Simulation summary

| formula | space group | system | functional | remark | E_vac − E_F [eV] |
|---|---|---|---|---|---|
| Au4InMgSc2(11-20) surface | R-3m | 7.0-Å-thick slab | DFT-HSE06 | - | 4.0 |
| Th2Al2C3 | Pnnm | (010) surface, 11.5 Å film | r2SCAN+SOC | - | 3.0 |
| CoZnZr(10-10) surface | P-62m | 5.9-Å-thick slab | DFT-r2SCAN | - | 3.7 |
| ZrCl | P-3m1 | sheet, 1 layer | r2SCAN+D3(BJ) | - | 4.5 |
| CoGa2 | I4/mmm | (100) surface, 4.0 Å film | r2SCAN+rVV10 | - | 4.8 |
| Ag4Au | - | slab cut parallel to the (001) plane, approximately 10 Å thick, {100} in cubic notation, with lithium replacing the outermost silver | DFT-PBEsol | - | 2.9 |
| LaHfNbN3 | P21/m | (100) surface, 5.6 Å film | DFT-PBEsol | - | 2.8 |
| L12 InPt3(311) surface | Pm-3m | 7.2-Å-thick slab | r2SCAN+SOC | - | 4.9 |
| Bi5GePt3 | - | slab cut parallel to the (10-10) plane, thickness t ≈ 11 Å (ordered-cell indices), Sn substitution at the outermost Bi sites | DFT-r2SCAN | - | 4.4 |
| Fe5Co | P-3m1 | (11-20) surface, 5.9 Å film | DFT-HSE06 | - | 4.8 |
| RuCuZn2 | Fm-3m | (110) surface, 8.3 Å film | DFT-PBEsol | - | 4.7 |
| NiAs-type IrSb(11-20) surface | - | 6.0-Å-thick slab | DFT-PBEsol | - | 4.9 |
| RuCoSi2 | P21 | (100) surface, 9.1 Å film | DFT (LDA) | - | 4.7 |
| LaAuInGa2 | - | (100) film, about 9 Å thick ({100} on the underlying tetragonal axes), with Sn for the outermost Ga | DFT-PBEsol | - | 4.1 |
| AuNi3Sb8(0001) surface | R-3 | 10.9-Å-thick slab | r2SCAN+rVV10 | - | 4.6 |
| AgIn5La6 | - | slab cut parallel to the (010) plane, approximately 8 Å thick, {110} in cubic notation, with aluminum replacing the outermost indium | DFT-PBEsol | - | 3.4 |
| TiPdGe | P-6m2 | (11-20) surface, 8.5 Å film | DFT-r2SCAN | - | 4.4 |
| CoGaZr4(110) surface | P4/mcc | 9.2-Å-thick slab | DFT-PBEsol | - | 3.3 |
| AuCaGa2Pd | - | slab cut parallel to the (100) plane, thickness t ≈ 8 Å (ordered-cell indices), Cu substitution at the outermost Au sites | DFT-PBEsol | - | 3.7 |
| Au8Cu2Mn | - | slab cut parallel to the (110) plane, thickness t ≈ 8 Å (ordered-cell indices), Pd substitution at the outermost Au sites | WC | - | 4.8 |
| Ni3Sb2Sn2(010) surface | Cm | 4.0-Å-thick slab | DFT-r2SCAN | - | 4.6 |
| AlCo2Si | - | slab cut parallel to the (110) plane, thickness t ≈ 8 Å (ordered-cell indices), In substitution at the outermost Al sites | GAM | doubtful | 4.4 |
| C2InSnY4(11-20) surface | P-6m2 | 8.9-Å-thick slab | BEEF-vdW | - | 3.0 |
| SbSiTi(100) surface | P4/nmm | 10.8-Å-thick slab | DFT-r2SCAN | - | 4.3 |